When substitutional W on the Al site (W$_{\mathrm{Al}}$) in ordered Ga$_{0.875}$Al$_{0.125}$As (F$\bar{4}$3m, cubic) (ordered alloy) is calculated with r2SCAN with HSE06 band edges, the zero-phonon line for hole capture in charge state 0 is 0.95 eV, the lattice relaxation energy for hole capture by the 0 charge state is 0.06 eV and the PL FWHM (300 K, hole capture, initial charge 0) is 0.13 eV.
When substitutional Br on the F site (Br$_{\mathrm{F}}$) in orthorhombic yttrium trifluoride (Wyckoff position 4c, coordinated by 3 Y and 8 F at 2.63 Å on average) is calculated with HSE (remark: a charge may not be stable), the zero-phonon line (ZPL) for electron capture at q = +1 is 7.61 eV, the relaxation energy for electron capture in charge state +1 is 1.41 eV, the avg. phonon energy (e⁻ capture at q = +1) is 47 meV, the S (Huang–Rhys, lower bound) for e⁻ capture at q = +1 is 30.1, the classical electron capture barrier for charge state +1 is 6.80 eV and the E$_{em}$ (radiative e⁻ capture, initial charge +1) is 6.20 eV.
When Pt in an interstitial position (Pt$_{\mathrm{i}}$) in ordered ZnSe$_{0.25}$S$_{0.75}$ (P$\bar{4}$3m, cubic) (ordered alloy) is calculated with r2SCAN with HSE06 band edges (remark: a lower state may be missing), the zero-phonon line (ZPL) for electron capture at q = +1 is 2.24 eV, the relaxation energy for electron capture in charge state +1 is 0.29 eV, the avg. phonon energy (e⁻ capture at q = +1) is 33 meV, the S (Huang–Rhys, lower bound) for e⁻ capture at q = +1 is 8.7, the classical electron capture barrier for charge state +1 is 3.28 eV and the free-to-bound emission linewidth at 300 K (electron capture in charge state +1) is 0.31 eV.
When Co on Zn's site in MgZnO2 (Pmc21) (an ordered alloy) is calculated with r2SCAN with HSE06 band edges (remark: this method missed its lab check on levels), the zero-phonon line (ZPL) for electron capture at q = +1 is 2.00 eV, the relaxation energy for electron capture in charge state +1 is 0.89 eV, the avg. phonon energy (e⁻ capture at q = +1) is 73 meV, the S (Huang–Rhys, lower bound) for e⁻ capture at q = +1 is 12.2, the classical electron capture barrier for charge state +1 is 0.35 eV and the free-to-bound emission linewidth at 300 K (electron capture in charge state +1) is 0.64 eV.
When substitutional Cr on the Al site (Cr$_{\mathrm{Al}}$) in ordered In$_{0.5}$Al$_{0.5}$P (P$\bar{4}$m2, tetragonal) is calculated with DD-RSH-CAM (remark: this method missed its lab check on levels), the zero-phonon line (ZPL) for electron capture at q = 0 is 1.72 eV, the relaxation energy for electron capture in charge state 0 is 0.26 eV, the avg. phonon energy (e⁻ capture at q = 0) is 37 meV, the S (Huang–Rhys, lower bound) for e⁻ capture at q = 0 is 7.1, the classical electron capture barrier for charge state 0 is 2.02 eV and the E$_{em}$ (radiative e⁻ capture, initial charge 0) is 1.45 eV.
We ran DD-RSH-CAM on substitutional Sb on the Al site (Sb$_{\mathrm{Al}}$) in ordered Ga$_{0.75}$Al$_{0.25}$P (P$\bar{4}$3m, cubic) (ordered alloy) and found that its zero-phonon line for hole capture in charge state +1 is 1.33 eV, its lattice relaxation energy for hole capture by the +1 charge state is 0.26 eV, its mean energy of the phonons coupled to hole capture by a centre of charge +1 is 38 meV, its S (Huang–Rhys, lower bound) for h⁺ capture at q = +1 is 7.0, its crossing-point barrier for nonradiative multiphonon hole capture by the center in charge state +1 is 1.08 eV and its E$_{em}$ (radiative h⁺ capture, initial charge +1) is 1.07 eV.
When substitutional Co on the Mg site (Co$_{\mathrm{Mg}}$) in ordered Mg$_{0.75}$Cd$_{0.25}$Te (P$\bar{4}$3m, cubic) (ordered alloy) is calculated with r2SCAN+rVV10 with HSE06 band edges (remark: this method missed its lab check on levels), the zero-phonon line for hole capture in charge state -1 is 2.16 eV, the lattice relaxation energy for hole capture by the -1 charge state is 0.19 eV, the mean energy of the phonons coupled to hole capture by a centre of charge -1 is 23 meV, the S (Huang–Rhys, lower bound) for h⁺ capture at q = -1 is 8.4, the crossing-point barrier for nonradiative multiphonon hole capture by the center in charge state -1 is 4.99 eV and the PL FWHM (300 K, hole capture, initial charge -1) is 0.24 eV.
When substitutional B on the O site (B$_{\mathrm{O}}$) in tetragonal germanium oxide is calculated with r2SCAN with HSE06 band edges (remark: an unsure finite-size correction), the zero-phonon line (ZPL) for electron capture at q = +5 is 1.97 eV, the relaxation energy for electron capture in charge state +5 is 1.01 eV, the avg. phonon energy (e⁻ capture at q = +5) is 47 meV, the S (Huang–Rhys, lower bound) for e⁻ capture at q = +5 is 21.3, the classical electron capture barrier for charge state +5 is 0.23 eV and the free-to-bound emission linewidth at 300 K (electron capture in charge state +5) is 0.60 eV.
We ran r2SCAN with HSE06 band edges on substitutional Au on the Li site (Au$_{\mathrm{Li}}$) in ferroelectric lithium metatantalate (R3c, rhombohedral) and found that its zero-phonon line (ZPL) for electron capture at q = +2 is 3.10 eV, its relaxation energy for electron capture in charge state +2 is 1.22 eV, its avg. phonon energy (e⁻ capture at q = +2) is 57 meV, its classical electron capture barrier for charge state +2 is 0.73 eV and its free-to-bound emission linewidth at 300 K (electron capture in charge state +2) is 0.69 eV.
We ran HSE on Rh on Al's site in Al8SbAs7 (F-43m) (an ordered alloy, on the 16e site with 3 As + 1 Sb neighbours at a mean 2.49 Å) and found that its zero-phonon line for hole capture in charge state -1 is 1.13 eV, its lattice relaxation energy for hole capture by the -1 charge state is 0.16 eV, its mean energy of the phonons coupled to hole capture by a centre of charge -1 is 34 meV, its S (Huang–Rhys, lower bound) for h⁺ capture at q = -1 is 4.7, its crossing-point barrier for nonradiative multiphonon hole capture by the center in charge state -1 is 1.49 eV and its E$_{em}$ (radiative h⁺ capture, initial charge -1) is 0.97 eV.
We ran DD-RSH-CAM on interstitial Ni in 4H-SiC (P63mc) (remark: a lower state may be missing; this method missed its lab check on levels) and found that its zero-phonon line for hole capture in charge state 0 is 1.67 eV, its lattice relaxation energy for hole capture by the 0 charge state is 0.43 eV, its mean energy of the phonons coupled to hole capture by a centre of charge 0 is 90 meV, its S (Huang–Rhys, lower bound) for h⁺ capture at q = 0 is 4.8, its crossing-point barrier for nonradiative multiphonon hole capture by the center in charge state 0 is 0.89 eV and its E$_{em}$ (radiative h⁺ capture, initial charge 0) is 1.24 eV.
When substitutional Br on the O site (Br$_{\mathrm{O}}$) in rhombohedral yttrium oxide fluoride (R$\bar{3}$m, rhombohedral) is calculated with DD-RSH-CAM (remark: the carriers may be the host's own; this method missed its lab check on levels), the zero-phonon line for hole capture in charge state 0 is 6.82 eV, the lattice relaxation energy for hole capture by the 0 charge state is 1.24 eV, the mean energy of the phonons coupled to hole capture by a centre of charge 0 is 60 meV, the S (Huang–Rhys, lower bound) for h⁺ capture at q = 0 is 20.7, the crossing-point barrier for nonradiative multiphonon hole capture by the center in charge state 0 is 6.28 eV and the E$_{em}$ (radiative h⁺ capture, initial charge 0) is 5.58 eV.
When substitutional In on the Ge site (In$_{\mathrm{Ge}}$) in ordered GeSe$_{0.75}$S$_{0.25}$ (P$\bar{1}$, triclinic) (ordered alloy, Wyckoff 2i, site coordination 1 S + 2 Se, d$_{avg}$ = 2.53 Å) is calculated with HSE (remark: a charge may not be stable; not checked against measurements), the zero-phonon line (ZPL) for electron capture at q = 0 is 0.95 eV, the relaxation energy for electron capture in charge state 0 is 0.26 eV, the avg. phonon energy (e⁻ capture at q = 0) is 22 meV, the S (Huang–Rhys, lower bound) for e⁻ capture at q = 0 is 11.6, the classical electron capture barrier for charge state 0 is 0.46 eV and the E$_{em}$ (radiative e⁻ capture, initial charge 0) is 0.69 eV.
When Co in an interstitial position (Co$_{\mathrm{i}}$) in rhombohedral barium titanium oxide is calculated with HSE (remark: a lower state may be missing; this method missed its lab check on levels), the zero-phonon line (ZPL) for electron capture at q = +3 is 2.32 eV, the relaxation energy for electron capture in charge state +3 is 0.84 eV, the avg. phonon energy (e⁻ capture at q = +3) is 70 meV, the S (Huang–Rhys, lower bound) for e⁻ capture at q = +3 is 12.0, the classical electron capture barrier for charge state +3 is 0.65 eV and the E$_{em}$ (radiative e⁻ capture, initial charge +3) is 1.48 eV.
When substitutional Pt on the Te site (Pt$_{\mathrm{Te}}$) in alpha-tellurium(IV) oxide is calculated with r2SCAN with HSE06 band edges, the zero-phonon line (ZPL) for electron capture at q = -1 is 2.35 eV, the relaxation energy for electron capture in charge state -1 is 1.16 eV, the avg. phonon energy (e⁻ capture at q = -1) is 48 meV, the S (Huang–Rhys, lower bound) for e⁻ capture at q = -1 is 24.0, the classical electron capture barrier for charge state -1 is 0.31 eV and the free-to-bound emission linewidth at 300 K (electron capture in charge state -1) is 0.65 eV.
We ran HSE on Fe on Zn's site in MgZn7Se8 (F-43m) (an ordered alloy, on the 24g site with 4 Se neighbours at a mean 2.46 Å) (remark: this method missed its lab check on levels) and found that its zero-phonon line (ZPL) for electron capture at q = +1 is 2.15 eV, its relaxation energy for electron capture in charge state +1 is 0.28 eV, its avg. phonon energy (e⁻ capture at q = +1) is 27 meV, its S (Huang–Rhys, lower bound) for e⁻ capture at q = +1 is 10.1, its classical electron capture barrier for charge state +1 is 3.15 eV and its E$_{em}$ (radiative e⁻ capture, initial charge +1) is 1.87 eV.